Calculated properties

Task: estimate the r2SCAN meta-GGA result for NiGe2 [No. 12] (under uniaxial strain of -1.5% in the [100] direction).
Answer: cell parameter a 8.179 Å, lattice constant b 3.679 Å, unit cell dimension c 6.970 Å, theoretical density 7.564 g/cc, average nearest-neighbor distance 2.417 Å and min. Ni–1NN distance 2.407 Å

Q: What does MACE-MPA-0 (machine-learned potential) give for Ti3MoN4 [No. 166]?
A: The atomic volume is 10 Å³/atom.

Task: estimate the DFT-LDA result for V4Fe5Ge [No. 123].
Answer: DOS within ~0.2 eV of EF 1.298 states/eV per atom, spin polarization ratio near the Fermi energy 61.39 % and maximum site-projected spin moment 0.986 Bohr magnetons

Q: What does PBEsol+DMFT give for AgCu4CoSn2 [No. 25]?
A: The largest long-lived d-shell local moment in the paramagnetic state is 0.867 Bohr magnetons, the max. d-shell μ_inst is 1.552 Bohr magnetons and the mass enhancement m*/m is 1.935.

Q: What does r2SCAN meta-GGA give for Na4HgP2 [No. 166]?
A: The computed min. direct gap is 1.491 eV.

Q: What does rVV10 give for C2H6Cl2STe [P21] (remark: doubtful)?
A: The directionally averaged hole effective mass (harmonic mean) is 4.776 m_0.

Q: What does HSE06 hybrid DFT give for Li2CeN2 [No. 164]?
A: The computed energy band gap is 2.7 eV.

Task: estimate the r2SCAN meta-GGA result for LiNiC2O6 [R-3].
Answer: DOS within ~0.2 eV of EF 0.318 states/eV per atom, spin polarization ratio near the Fermi energy 100 % and maximum site-projected spin moment 1.219 Bohr magnetons

Q: What does HISS give for ZrTi3B2 [P1] (P1 order with 41% unlike pairs)?
A: The DOS within ~0.4 eV of EF is 0.435 states/eV per atom.

Q: What does r2SCAN meta-GGA give for Nb4Se3S5 [No. 156] (remark: doubtful: it includes the strain energy of another functional's geometry)?
A: The ΔHf is -1.1 eV atom⁻¹.

Q: What does PET-OMat-S (machine-learned potential) give for Sr2Ni4Mg3Zn3 [P2/m]?
A: The G_Hill is 30.34 GPa, the VRH-averaged elastic modulus E is 77.93 GPa, the energy difference ΔE with respect to the Cmmm ordered configuration is -17.16 meV atom⁻¹, the νH is 0.284, the longitudinal wave speed cL in a polycrystal is 4.474 km/s and the transverse wave speed cT in a polycrystalline solid is 2.457 km/s.

Task: estimate the DFT (PBEsol) result for Ca3MnN3 [No. 63] (remark: not the ground state).
Answer: cell parameter a 8.280 Å, lattice constant b 10.11 Å, unit cell dimension c 4.975 Å, theoretical density 3.464 g/cc and average nearest-neighbor distance 2.027 Å

Q: What does r2SCAN meta-GGA give for Rh5Ge [C2/m] (at 3 GPa)?
A: The atomic volume is 14 Å³/atom.

Q: What does HSE06 hybrid DFT give for CaCu2Sn2 [Cmcm]?
A: The DOS within ~0.2 eV of EF is 0.280 states/eV per atom.

Task: estimate the PET-MAD-S 1.6 (machine-learned potential) result for Ti2WC2 [P4/mbm].
Answer: ΔHf -0.5 eV atom⁻¹

Task: estimate the PET-OMat-S (machine-learned potential) result for Na3NbSe2Te2 [No. 42].
Answer: ΔHf -0.8 eV atom⁻¹